Calculated properties

r2SCAN+rVV10 gives manganese incorporated on the iron sublattice in NaFeO2 (sodium iron oxide) in Pc, monoclinic (site fraction 1/8) a computed gap between filled and empty levels of 0.807 eV. r²SCAN predicts that a neutral aluminum monovacancy in MnAu2Al intermetallic in P6_3/mmc, hexagonal (calculated in a cell of 32 atoms) has a mean outward shift of the defect site's first shell of neighbours of -0.014 Å and a largest shift of a host atom of 0.058 Å. vdW-DF-cx predicts that Zr2AlC (zirconium aluminum carbide) in R-3m, rhombohedral has a density of states within about 0.2 eV of the Fermi level of 0.359 states/eV per atom and a mean Fermi velocity of 4.520 10⁵ m/s. GGA-PBEsol predicts that a (101) slab of Sc4Co intermetallic in I4/m, tetragonal (8.9 Å thick) has a density of states within about 0.2 eV of the Fermi level of 1.368 states/eV per atom. GGA-PBEsol predicts that a neutral gold monovacancy in AuCuSi (gold copper silicide) in F-43m, cubic (calculated in a cell of 24 atoms) (remark: doubtful: the cell's symmetry or starting geometry may have kept it from a lower structure) has a density of states within about 0.4 eV of the Fermi level of 0.378 states/eV per atom. r²SCAN gives a (100) slab of WFe2Ni intermetallic in I-4m2, tetragonal (5.4 Å thick) a density of states within about 0.2 eV of the Fermi level of 0.818 states/eV per atom, a spin polarisation near the Fermi level of -46.90 % and a largest spin moment on one atom of 3.082 μB. BEEF-vdW gives a (110) slab of Pd4NiAl5 intermetallic in P4/mmm, tetragonal (4.2 Å thick) (remark: doubtful: it includes the strain energy of another functional's geometry) a surface energy of 1.34 J/m2. HISS gives a (100) slab of MgTiO3 (magnesium titanium oxide) in P-1, triclinic (15.1 Å thick) a computed smallest direct gap of 6.045 eV. When bulk MgTiO3 (geikielite, R-3) is measured, the band gap is 3.7 eV.